Calculated properties

According to LAK on r2SCAN geometries, a hydroxyl's O at interstitial H (charge +1) in amorphous InGaZnO4 (cooled at 3 K/ps) (remark: such values missed their lab check; a learned potential made the glass; some sites include a lasting rearrangement of the glass) has an average absolute ¹⁷O quadrupole coupling constant C_Q for 33 sites of 5.54 MHz, a minimum magnitude of the ¹⁷O quadrupolar coupling constant C_Q over 33 sites of 3.10 MHz, a max abs(C_Q) of ¹⁷O over 33 sites of 7.45 MHz, a standard deviation (1σ) of the magnitude of the ¹⁷O quadrupolar coupling constant C_Q over 33 sites of 1.03 MHz, a size of the quadrupole coupling C_Q of ¹⁷O, mean over the 3 sites where it's bonded to 2 In of 6.07 MHz and an absolute value of C_Q(¹⁷O), averaged over the 5 sites with 2 In + 1 Zn coordination of 5.96 MHz.
According to r2SCAN on HSE06 geometries, a Ti–B defect pair (Ti(Mg)–B(Mg)) in B1 MgO (charge +1, spin 1, about C1 symmetry, nucleus: O with 1 B at 1.39 Å, 3 Mg at 2.11 to 2.26 Å and 1 Ti at 2.25 Å, 2.25 Å from the atom with the most spin) (remark: in a test radical the isotropic part was over 25% off the all-electron value) has a ¹⁷O hyperfine coupling (Axx + Ayy + Azz)/3 of -10.3 MHz and a ¹⁷O anisotropic hfi parameter (A∥ − a)/2 of 0.59 MHz.
At the r2SCAN+rVV10 level, the reaction O-H* + O-GeI3* → (O)2GeI2* + HI (later ligand exchange; following O-H* + GeI4 → O-GeI3* + HI; the grafted Ge is bonded to one O of the surface) on amorphous SiO2 with 4.1 OH per nm² (1.45 nm² cell) (remark: one patch of a glass that a learned potential made) shows a formed Ge-O bond length in the final state (FS) of 1.79 Å.
According to PBEsol ΔSCF on HSE06 geometries, an O atom (bonded to 2 Ga at 1.85 to 1.86 Å and 1 In at 2.20 Å; 2.5 Å from the defect's centre; 2.4 Å into the amorphous InGaZnO4 from the interface) at an O vacancy with 2 N in place of 2 O beside it (charge +2; 1.1 Å into the amorphous InGaZnO4 from the interface) in a stack of bilayer of a-SiO2 on top of a-InGaZnO4 (remark: atoms' shifts narrowly missed their lab check; one small model of the interface; includes a wider rearrangement of the stack; an unsure alignment) has an O 1s binding energy shift relative to the average inside the defect-free amorphous InGaZnO4 of 0.76 eV, an O 1s binding energy shift due to initial-state effects, relative to the line averaged over the interior of the amorphous InGaZnO4 before the defect is introduced of 0.50 eV and a core-hole relaxation contribution to the O 1s chemical shift vs. the defect-free a-InGaZnO4 interior average of 0.26 eV.
According to r2SCAN+rVV10, the reaction Si2H6(g) → SiH3* + SiH3* (dissociative adsorption; SiH3 goes to the N atom and SiH3 to the Al atom) at two bonded surface atoms (bare Al and bare N) on clean AlN(11-20) (1.07 nm² cell) has a change in outward electric dipole moment per cell on forming the activated complex from the unreacted surface of -0.08 e Å and a change in the outward cell dipole on forming the adsorbed products, relative to the surface before the step of -0.01 e Å.
At the r2SCAN on HSE06 geometries level, a Cu–C defect pair (Cu(i)–C(O)) in monoclinic HfO2 (space group No. 14) (charge 0, spin 1/2, on the O site with 4 Hf at a mean 2.20 Å, about C1 symmetry, nucleus: O with 3 Hf at 2.05 to 2.14 Å, 2.9 Å from the atom with the most spin) (remark: in a test radical the isotropic part was over 25% off the all-electron value) shows a ¹⁷O hyperfine coupling (Axx + Ayy + Azz)/3 of -9.71 MHz and a ¹⁷O anisotropic hfi parameter (A∥ − a)/2 of -4.25 MHz.
At the DD-PBE0 on HSE06 geometries level, Ti in an interstitial position in zinc-blende GaAs (space group No. 216) (charge +2, spin 1, about C3v symmetry, nucleus: As with 4 Ga at 2.48 to 2.52 Å and 1 Ti at 2.87 Å, 2.87 Å from the atom with the most spin, mean of 3 alike) shows a CQ(⁷⁵As) of -25.9 MHz and a Voronoi spin population of the atom of 0.062 electrons.
At the r2SCAN with HSE06 band edges level, Pd substituting for Al in Al7BN8 (space group No. 8) (chemically ordered alloy, 4b site, 4 N neighbors, mean bond length 1.90 Å) (remark: less sure for a partly filled d or f shell; an unsure finite-size correction; the host's gap may be too narrow) shows a (3-/2-) triple acceptor level above the valence band of 3.74 eV and a (3-/2-) triple acceptor level below the conduction band of 1.34 eV.
At the r2SCAN on HSE06 geometries level, Hg on Ge's site in rutile GeO2 (space group P42/mnm) (charge -1, spin 1/2, about D2h symmetry, nucleus: O with 2 Ge at 1.83 to 1.85 Å and 1 Hg at 2.09 Å, 2.09 Å from the atom with the most spin, mean of 4 alike) (remark: in a test radical the isotropic part was over 25% off the all-electron value) shows a ¹⁷O hyperfine coupling (Axx + Ayy + Azz)/3 of -63.3 MHz and a ¹⁷O anisotropic hfi parameter (A∥ − a)/2 of -27.6 MHz.
At the r²SCAN level, a Zn atom (bonded to 5 O; to 4 O without the defect; 3.78 Å from the defect) at an O vacancy holding two H (charge 0; as two H on metals; the missing O was bonded to 2 In and 2 Zn; nearest metals In at 2.1 Å, Zn at 2.3 Å, In at 2.4 Å, Zn at 2.6 Å and Zn at 3.7 Å) in amorphous In-Ga-Zn oxide (In:Ga:Zn = 5:1:3) (remark: such values missed their lab check; a learned potential made the glass) shows a ⁶⁷Zn NQCC (C_Q) of -16.9 MHz and a quadrupolar asymmetry parameter ηQ of 0.85.
At the PBEsol on rescaled r2SCAN geometries level, interstitial carbon paired with off-centre substitutional fluorine on the molybdenum site in Mo (space group No. 229) (supercell: 108 sites, separation: 3.02 Å, shared host neighbors: 2, Mo neighbors: 6 for C, 5 for F) (remark: not checked against measurements; may include binding to the vacancy beside F; the interaction reaches far, so further shells and periodic images may matter) shows a pair binding energy (positive when binding is favorable) of 0.173 eV.
According to LAK on r2SCAN geometries, an O atom (bonded to 4 In; 2.48 Å from the defect) at interstitial H (charge -1; as H on metal; nearest metals In at 1.7 Å, Zn at 1.8 Å, In at 2.1 Å, In at 3.3 Å and In at 3.4 Å) in a-InZnO (In:Zn = 2:1) (remark: such values missed their lab check; a learned potential made the glass; usually not the lowest form at this charge) has a NQCC C_Q for ¹⁷O of -1.40 MHz.
According to ωB97M-V/C-PCM//B3LYP-D4, hydrolytic cleavage of the titanium–oxygen bond of the TiO2 model compound Ti(OH)3-OTi(OH)3 by H2O in an aqueous medium (with 1 more explicit water, in pure H2O, by hydrolysis) (remark: this method missed its lab check; the metal has fewer neighbors than in many solids, so may react far more easily than its film; the metal may hold too few waters; ωB97M-V's barriers on metals are below measured ones; forms with a further bridge, which can be much lower, were left out) has a Gibbs free energy barrier at 25 °C (largest rise from the reactants or any preceding minimum) of 38.9 kJ mol⁻¹ and a log10(k_Eyring/s⁻¹) per bond at 25 °C in pure water of 6.0.
According to r²SCAN, Si on Zr's site next to Si on Zr's site in monoclinic ZrO2 (space group P21/c) (charge +1, C1 symmetry, local vibrational mode: the highest of 3, mainly a stretch of O-Si) (remark: its lab check passed, but had no case like this) has an isotopic shift of the harmonic frequency on replacing both ²⁸Si atoms of the defect with ³⁰Si of -10.0 1/cm and a Δω_harm (¹⁶O → ¹⁸O at an O site 1.64 Å from the defect Si) of -20.5 1/cm.
At the LDA on r2SCAN+rVV10 geometries level, a shorted metal-ferroelectric-metal structure of Pca2_1 ZrO2(001) with Ti-terminated TiN(111) as top and bottom electrodes (abrupt monodomain MFM stack, ferroelectric of 8 cation layers, rs-TiN strained to its lattice, P with respect to cubic fluorite) (remark: the same calculation in HSE06 missed its lab check; a band edge is near the Fermi level in r2SCAN+rVV10, so carriers may spill into the film; electrons in the film probably pin an interface's barrier) shows an electron barrier height for polarization directed toward the interface of 0.26 eV.
At the optB86b-vdW level, a 4-layer stack of GaS in AbbA CaaC AccA CaaC stacking (sites lettered from the bottom, anions in capitals) (remark: not checked against measurements; this method probably binds layers somewhat too strongly) shows a layer-layer binding energy per vdW interface of 19.19 meV Å⁻².